| Crystal | Space group | Case | Theory | Remark | Result |
|---|---|---|---|---|---|
| AlB2-type VB₂(112̄0) surface | - | 9.0 Å slab | DFT (PBE) | - | N(E) within ~0.2 eV of E_F 0.444 states/eV per atom |
| ZrSi2-type HfSi₂(001) surface | - | 3.6 Å slab | vdW-DF | doubtful | N(E) within ~0.2 eV of E_F 0.633 states/eV per atom |
| cubic Co(110) surface | Fm3̄m | 8.7 Å slab | DFT (PBE) | - | N(E) within ~0.2 eV of E_F 1.146 states/eV per atom; DOS spin polarization near E_F -73.36 %; maximum site-projected spin moment 1.880 μ_B |
| orthorhombic WTiO₄(010) surface | Cmmm | 13.9 Å slab | vdW-DF-C09 | - | N(E) within ~0.2 eV of E_F 0.642 states/eV per atom |
| Zr₂CS MAX phase | P6₃/mmc | - | DFT-LDA | - | N(E) within ~0.2 eV of E_F 0.194 states/eV per atom |
| trigonal Au₃AgIn(112̄0) surface | P3m1 | 9.2 Å slab | r2SCAN meta-GGA | - | N(E) within ~0.2 eV of E_F 0.332 states/eV per atom |
| B20 NiSi(001) surface | P2₁3 | 4.5 Å slab | DFT (PBE) | - | N(E) within ~0.2 eV of E_F 0.418 states/eV per atom |
| Mo4Re | C2/m | (100) surface, 12.7 Å film | DFT (PBE) | - | N(E) within ~0.2 eV of E_F 0.832 states/eV per atom |
| lautite (CuAsS) | Pnma | (100) surface, 22.3 Å film | DFT-LDA | doubtful | N(E) within ~0.2 eV of E_F 0.063 states/eV per atom |
| tetragonal TaTiC₂(110) surface | P4/mmm | 8.8 Å slab | DFT (PBEsol) | - | N(E) within ~0.2 eV of E_F 0.242 states/eV per atom |
| orthorhombic CaBi₂(001) surface | Cmcm | 6.8 Å slab | r2SCAN meta-GGA | doubtful | N(E) within ~0.2 eV of E_F 0.929 states/eV per atom |
| rhombohedral CsCd₄As₃(112̄0) surface | R3̄m | 6.7 Å slab | DFT (PBEsol) | - | N(E) within ~0.2 eV of E_F 0.160 states/eV per atom |
| monoclinic Pd₂GeSi(010) surface | P2₁/m | 7.0 Å slab | DFT (PBE) | doubtful | N(E) within ~0.2 eV of E_F 0.409 states/eV per atom |
| L10 PdAu(110) surface | - | 8.0 Å slab | DFT (PBEsol) | doubtful | N(E) within ~0.2 eV of E_F 0.976 states/eV per atom |
| Ru | Fm-3m | (111) surface, 13.2 Å film | DFT (PBEsol) | - | N(E) within ~0.2 eV of E_F 1.327 states/eV per atom |
| trigonal PbGeCTe | P3m1 | - | DFT-LDA | - | N(E) within ~0.2 eV of E_F 0.230 states/eV per atom; ⟨v_F⟩ 12.80 10⁵ m/s |
| Hf2ZrCN2 | P-3m1 | (10-10) surface, 5.6 Å film | r2SCAN meta-GGA | - | N(E) within ~0.2 eV of E_F 0.428 states/eV per atom |
| orthorhombic Ta₃CN₂(010) surface | Amm2 | 18.5 Å slab | DFT (PBE) | - | N(E) within ~0.2 eV of E_F 0.350 states/eV per atom |
| tetragonal VNbO₄ | I4̄m2 | - | DFT (PBE) | - | N(E) within ~0.2 eV of E_F 0.548 states/eV per atom; DOS spin polarization near E_F 89.75 %; maximum site-projected spin moment 1.674 μ_B |
| FeCo2 | - | (0001) film, about 12 Å thick ({111} on the underlying cubic axes), with Pt for the outermost Co | rSCAN | - | N(E) within ~0.2 eV of E_F 0.590 states/eV per atom; DOS spin polarization near E_F -51.05 %; maximum site-projected spin moment 2.956 μ_B |
| orthorhombic TiWSi₄(110) surface | F222 | 6.1 Å slab | vdW-DF2 | - | N(E) within ~0.2 eV of E_F 0.632 states/eV per atom |
| CuGaAl | - | (110) slab, roughly 8 Å in thickness, outermost Al sites occupied by Zn | DFT (PBE) | - | N(E) within ~0.2 eV of E_F 0.316 states/eV per atom |
| orthorhombic Ni₂GeSi(010) surface | Pmn2₁ | 10.5 Å slab | DFT (PBEsol) | - | N(E) within ~0.2 eV of E_F 0.428 states/eV per atom |
| CrNiTe₂ | - | (112̄0) slab, approximately 8 Å thick | DFT (PBEsol) | - | N(E) within ~0.2 eV of E_F 0.768 states/eV per atom; DOS spin polarization near E_F 26.13 %; maximum site-projected spin moment 3.186 μ_B |
| Cu₂Sb | - | (001) slab, approximately 12 Å thick | r2SCAN meta-GGA | - | N(E) within ~0.2 eV of E_F 0.353 states/eV per atom |
| 4Hc-TaSe₂ | P6₃mc | freestanding sheet, 4L | r2SCAN meta-GGA | - | N(E) within ~0.2 eV of E_F 0.747 states/eV per atom |
| MnP-type PtGe | Pnma | (001) surface, 6.1 Å film | optB88-vdW | - | N(E) within ~0.2 eV of E_F 0.507 states/eV per atom |
| rhombohedral AuBiAsBr | R3m | freestanding sheet, 3L | DFT-LDA | - | N(E) within ~0.2 eV of E_F 0.157 states/eV per atom |
| WCrGe2Si2 | Amm2 | (010) surface, 9.1 Å film | DFT (PBEsol) | doubtful | N(E) within ~0.2 eV of E_F 0.801 states/eV per atom |
| trigonal RuIr(0001) surface | P3̄m1 | 8.6 Å slab | DFT (PBE) | - | N(E) within ~0.2 eV of E_F 0.913 states/eV per atom |
| PdAuSn8 | C222 | - | RPBE | doubtful | N(E) within ~0.2 eV of E_F 0.436 states/eV per atom |
| orthorhombic HfTaSi(110) surface | Fmmm | 6.7 Å slab | DFT (PBE) | - | N(E) within ~0.2 eV of E_F 0.996 states/eV per atom |